First-principles data

Calculations on an O vacancy with added H and OH near the interface of Si4O5N2 on Si(001) (within non-crystalline Si4O5N2, 0.3 Å from interface no. 1) with r²SCAN (remark: one site in one model; its depth differs with its charge; this method missed its lab check) yield a Si–H bond length in charge state 0 of 1.475 Å, a ν̃_harm(Si-H), charge state 0 of 2289 cm-1, a Si-H stretch wavenumber with anharmonic correction, charge 0 of 2230 cm-1, a harmonic Si-D stretch wavenumber at charge state 0 of 1647 cm-1 and an anharmonic ν(Si-D), q = 0 of 1616 cm-1. Calculations on a (V_O + 2H) defect near the interface of HfO2/SiO2 with Si0.75Ge0.25(001) strained to the Si lattice (interface 1: top Si0.75Ge0.25(001) face/a-SiO2, site 2.8 Å into the SiO2) with r²SCAN (remark: one site in one model; this method missed its lab check) yield a Si–H bond length in charge state 0 of 1.465 Å, a ν̃_harm(Si-H), charge state 0 of 2313 cm-1, a Si-H stretch wavenumber with anharmonic correction, charge 0 of 2248 cm-1, a harmonic Si-D stretch wavenumber at charge state 0 of 1664 cm-1 and an anharmonic ν(Si-D), q = 0 of 1631 cm-1. With r²SCAN, we obtain for an O vacancy with added 2 H near the interface of SiO2 on Si0.5Ge0.5(001) strained to Si (within Si0.5Ge0.5, 0.3 Å from interface no. 1) (remark: one site in one model; this method missed its lab check) a Si–H bond length in charge state 0 of 1.479 Å, a ν̃_harm(Si-H), charge state 0 of 2227 cm-1, a Si-H stretch wavenumber with anharmonic correction, charge 0 of 2159 cm-1, a harmonic Si-D stretch wavenumber at charge state 0 of 1603 cm-1 and an anharmonic ν(Si-D), q = 0 of 1567 cm-1.